{"formula": "gaseous Zn(SiH3)2", "case": "name: bis(silyl)zinc", "xc": "binary-encounter-Bethe (BEB) theory on Hartree-Fock orbitals with an ωB97M-V threshold", "remark": "not checked against measurements", "σ_max (total electron-impact ionization) [Å²]": 12.1, "incident electron energy at maximum ionization cross section [eV]": 60}
{"formula": "gaseous GeCl2(SMe2)", "case": "name: dichloro(dimethyl sulfide)germanium", "xc": "binary-encounter-Bethe (BEB) theory on Hartree-Fock orbitals with an ωB97M-V threshold", "remark": "not checked against measurements", "σ_max (total electron-impact ionization) [Å²]": 18.8, "incident electron energy at maximum ionization cross section [eV]": 67}
{"formula": "gaseous AlOCl2", "case": "name: dichlorooxoaluminium", "xc": "binary-encounter-Bethe (BEB) theory on Hartree-Fock orbitals with an ωB97M-V threshold", "remark": "not checked against measurements", "σ_max (total electron-impact ionization) [Å²]": 9.33, "incident electron energy at maximum ionization cross section [eV]": 76}
{"formula": "gaseous SiH(NMe2)3", "case": "name: tris(dimethylamino)silane (3DMAS)", "xc": "binary-encounter-Bethe (BEB) theory on Hartree-Fock orbitals with an ωB97M-V threshold", "remark": "not checked against measurements", "σ_max (total electron-impact ionization) [Å²]": 26.3, "incident electron energy at maximum ionization cross section [eV]": 76}
{"formula": "gaseous Cr(CO)3", "case": "name: tricarbonylchromium", "xc": "binary-encounter-Bethe (BEB) theory on Hartree-Fock orbitals with an ωB97M-V threshold", "remark": "not checked against measurements; Hartree-Fock's electronic state may differ from DFT's; a ground state's spin is unsure", "σ_max (total electron-impact ionization) [Å²]": 11.3, "incident electron energy at maximum ionization cross section [eV]": 94}
{"formula": "gaseous AlCl(OEt)", "case": "name: chloro(ethoxo)aluminium", "xc": "binary-encounter-Bethe (BEB) theory on Hartree-Fock orbitals with an ωB97M-V threshold", "remark": "not checked against measurements", "σ_max (total electron-impact ionization) [Å²]": 12.6, "incident electron energy at maximum ionization cross section [eV]": 73}
{"formula": "gaseous ReF2", "case": "name: rhenium difluoride", "xc": "binary-encounter-Bethe (BEB) theory on Hartree-Fock orbitals with an ωB97M-V threshold", "remark": "not checked against measurements; Hartree-Fock's electronic state may differ from DFT's", "σ_max (total electron-impact ionization) [Å²]": 6.65, "incident electron energy at maximum ionization cross section [eV]": 98}
{"formula": "gaseous SiOCl2", "case": "name: dichlorooxosilicon", "xc": "binary-encounter-Bethe (BEB) theory on Hartree-Fock orbitals with an ωB97M-V threshold", "σ_max (total electron-impact ionization) [Å²]": 9.69}
{"formula": "gaseous FeBr2(CO)", "case": "name: dibromo(carbonyl)iron", "xc": "binary-encounter-Bethe (BEB) theory on Hartree-Fock orbitals with an ωB97M-V threshold", "remark": "not checked against measurements; its ionization threshold is unsure; Hartree-Fock's electronic state may differ from DFT's", "σ_max (total electron-impact ionization) [Å²]": 13.4, "incident electron energy at maximum ionization cross section [eV]": 69}
{"formula": "gaseous AsHI", "case": "name: hydridoiodoarsenic", "xc": "binary-encounter-Bethe (BEB) theory on Hartree-Fock orbitals with an ωB97M-V threshold", "remark": "not checked against measurements", "σ_max (total electron-impact ionization) [Å²]": 9.88, "incident electron energy at maximum ionization cross section [eV]": 53}
{"formula": "gaseous C4H2", "case": "name: butadiyne", "xc": "binary-encounter-Bethe (BEB) theory on Hartree-Fock orbitals with an ωB97M-V threshold", "σ_max (total electron-impact ionization) [Å²]": 7.90}
{"formula": "gaseous OCH2CF3", "case": "name: 2,2,2-trifluoroethoxyl radical", "xc": "binary-encounter-Bethe (BEB) theory on Hartree-Fock orbitals with an ωB97M-V threshold", "σ_max (total electron-impact ionization) [Å²]": 7.44}
{"formula": "gaseous SeEtF", "case": "name: ethylfluoroselenium", "xc": "binary-encounter-Bethe (BEB) theory on Hartree-Fock orbitals with an ωB97M-V threshold", "remark": "not checked against measurements", "σ_max (total electron-impact ionization) [Å²]": 9.97, "incident electron energy at maximum ionization cross section [eV]": 77}
{"formula": "gaseous AsHMe2", "case": "name: dimethylarsine", "xc": "binary-encounter-Bethe (BEB) theory on Hartree-Fock orbitals with an ωB97M-V threshold", "remark": "not checked against measurements", "σ_max (total electron-impact ionization) [Å²]": 10.4, "incident electron energy at maximum ionization cross section [eV]": 66}
{"formula": "gaseous OF2", "case": "name: oxygen difluoride", "xc": "binary-encounter-Bethe (BEB) theory on Hartree-Fock orbitals with an ωB97M-V threshold", "σ_max (total electron-impact ionization) [Å²]": 3.55}
{"formula": "gaseous IO2", "case": "name: iodine dioxide", "xc": "binary-encounter-Bethe (BEB) theory on Hartree-Fock orbitals with an ωB97M-V threshold", "remark": "not checked against measurements; its ionization threshold is unsure", "σ_max (total electron-impact ionization) [Å²]": 6.59, "incident electron energy at maximum ionization cross section [eV]": 86}
{"formula": "gaseous PtBr4", "case": "name: platinum tetrabromide", "xc": "binary-encounter-Bethe (BEB) theory on Hartree-Fock orbitals with an ωB97M-V threshold", "remark": "not checked against measurements; Hartree-Fock's electronic state may differ from DFT's; a ground state's spin is unsure", "σ_max (total electron-impact ionization) [Å²]": 19.8, "incident electron energy at maximum ionization cross section [eV]": 66}
{"formula": "gaseous HfCl3(NSi2H6)", "case": "name: trichloro(disilylamido)hafnium", "xc": "binary-encounter-Bethe (BEB) theory on Hartree-Fock orbitals with an ωB97M-V threshold", "remark": "not checked against measurements; Hartree-Fock's electronic state may differ from DFT's", "σ_max (total electron-impact ionization) [Å²]": 21.6, "incident electron energy at maximum ionization cross section [eV]": 70}
{"formula": "gaseous GeH3Br", "case": "name: bromogermane", "xc": "binary-encounter-Bethe (BEB) theory on Hartree-Fock orbitals with an ωB97M-V threshold", "remark": "not checked against measurements", "σ_max (total electron-impact ionization) [Å²]": 8.83, "incident electron energy at maximum ionization cross section [eV]": 60}
{"formula": "gaseous BFI2", "case": "name: fluorodiiodoborane", "xc": "binary-encounter-Bethe (BEB) theory on Hartree-Fock orbitals with an ωB97M-V threshold", "remark": "not checked against measurements", "σ_max (total electron-impact ionization) [Å²]": 12.2, "incident electron energy at maximum ionization cross section [eV]": 62}
{"formula": "gaseous MoBr4", "case": "name: molybdenum tetrabromide", "xc": "binary-encounter-Bethe (BEB) theory on Hartree-Fock orbitals with an ωB97M-V threshold", "remark": "not checked against measurements; its ionization threshold is unsure; Hartree-Fock's electronic state may differ from DFT's", "σ_max (total electron-impact ionization) [Å²]": 19.1, "incident electron energy at maximum ionization cross section [eV]": 66}
{"formula": "gaseous NiPr", "case": "name: isopropylnitrene", "xc": "binary-encounter-Bethe (BEB) theory on Hartree-Fock orbitals with an ωB97M-V threshold", "σ_max (total electron-impact ionization) [Å²]": 9.41}
{"formula": "gaseous SnCl2", "case": "name: tin dichloride", "xc": "binary-encounter-Bethe (BEB) theory on Hartree-Fock orbitals with an ωB97M-V threshold", "σ_max (total electron-impact ionization) [Å²]": 10.3}
{"formula": "gaseous CF3CF=CHF", "case": "name: (Z)-1,2,3,3,3-pentafluoropropene", "xc": "binary-encounter-Bethe (BEB) theory on Hartree-Fock orbitals with an ωB97M-V threshold", "σ_max (total electron-impact ionization) [Å²]": 9.09}
{"formula": "gaseous OH", "case": "name: hydroxyl radical", "xc": "binary-encounter-Bethe (BEB) theory on Hartree-Fock orbitals with an ωB97M-V threshold", "σ_max (total electron-impact ionization) [Å²]": 1.82}
{"formula": "gaseous TaClBr3", "case": "name: tribromochlorotantalum", "xc": "binary-encounter-Bethe (BEB) theory on Hartree-Fock orbitals with an ωB97M-V threshold", "remark": "not checked against measurements; Hartree-Fock's electronic state may differ from DFT's", "σ_max (total electron-impact ionization) [Å²]": 18.2, "incident electron energy at maximum ionization cross section [eV]": 66}
{"formula": "gaseous In(SiH3)", "case": "name: (silyl)indium", "xc": "binary-encounter-Bethe (BEB) theory on Hartree-Fock orbitals with an ωB97M-V threshold", "remark": "not checked against measurements", "σ_max (total electron-impact ionization) [Å²]": 9.62, "incident electron energy at maximum ionization cross section [eV]": 56}
{"formula": "gaseous YHCl2", "case": "name: dichlorohydridoyttrium", "xc": "binary-encounter-Bethe (BEB) theory on Hartree-Fock orbitals with an ωB97M-V threshold", "remark": "not checked against measurements; Hartree-Fock's electronic state may differ from DFT's", "σ_max (total electron-impact ionization) [Å²]": 10.9, "incident electron energy at maximum ionization cross section [eV]": 67}
{"formula": "gaseous GeH2I", "case": "name: iodogermyl radical", "xc": "binary-encounter-Bethe (BEB) theory on Hartree-Fock orbitals with an ωB97M-V threshold", "remark": "not checked against measurements", "σ_max (total electron-impact ionization) [Å²]": 9.84, "incident electron energy at maximum ionization cross section [eV]": 54}
{"formula": "gaseous BF(OH)", "case": "name: fluoro(hydroxo)boron", "xc": "binary-encounter-Bethe (BEB) theory on Hartree-Fock orbitals with an ωB97M-V threshold", "remark": "not checked against measurements", "σ_max (total electron-impact ionization) [Å²]": 4.25, "incident electron energy at maximum ionization cross section [eV]": 100}
{"formula": "gaseous C2F", "case": "name: fluoroethynyl radical", "xc": "binary-encounter-Bethe (BEB) theory on Hartree-Fock orbitals with an ωB97M-V threshold", "σ_max (total electron-impact ionization) [Å²]": 4.21}
{"formula": "gaseous SiMe2(OH)2", "case": "name: dihydroxydimethylsilane", "xc": "binary-encounter-Bethe (BEB) theory on Hartree-Fock orbitals with an ωB97M-V threshold", "remark": "not checked against measurements", "σ_max (total electron-impact ionization) [Å²]": 11.8, "incident electron energy at maximum ionization cross section [eV]": 82}